First-principles data

Formula & Symmetry & System & Method & Remark & Result \\
\hline
(010)-oriented Cu$_{2}$CdSiS$_{3}$Se surface & Cm & 11.6-Å-thick slab & HISS & - & theoretical E$_{g}$^dir 2.957 eV \\
Al$_{5}$Ge & Cmmm & neutral Ge vacancy (V$_\text{Ge}$), 36-atom host supercell, Ge-rich regime & r²SCAN+SOC & doubtful: it includes the strain energy of another functional's geometry & energy of formation 0.17 eV \\
KBaCoH$_{6}$ & F-43m & neutral native H interstitial (H$_\text{i}$), 36-atom simulation cell & PBEsol & doubtful & total spin moment m$_{s}$ of the cell 0.100 μB; largest local magnetic moment (spin contribution) 0.021 μB \\
Cd$_{4}$ZnS$_{4}$Te & Imm2 & neutral S vacancy (V$_\text{S}$) (site 4 of 4), 30-atom simulation cell & HSE06 & - & theoretical maximum gap around the Fermi energy 1.171 eV; theoretical highest occupied to lowest unoccupied eigenvalue gap 1.171 eV \\
(10-11)-oriented Ta$_{6}$Zn$_{7}$ surface & R-3m & 8.5-Å-thick slab & HSE06 & doubtful: it includes the strain energy of another functional's geometry & surface energy 2.56 J m⁻² \\
CsRbTe & P4/nmm & neutral Rb vacancy (V$_\text{Rb}$), 24-atom simulation cell & r²SCAN & - & total spin moment m$_{s}$ of the cell 1 μB; largest local magnetic moment (spin contribution) 0.170 μB \\
MgCdSn4O6 & Cm & neutral O vacancy (next to 1 Cd, 1 Mg and 2 Sn), 36-atom cell, from the pure elements & r²SCAN+D3(BJ) & - & energy of formation 4.31 eV \\
Sc$_{12}$FeAl$_{3}$ & P4/mmm & neutral Fe-on-Sc antisite defect (Fe$_\text{Sc}$) (site 2 of 5), 32-atom simulation cell & optB88-vdW & doubtful & total spin moment m$_{s}$ of the cell 4.22 μB \\